1. PdNiSi2 (P21/m): GGA-PBE mean distance from the Si site to its first shell of neighbours 2.469 Å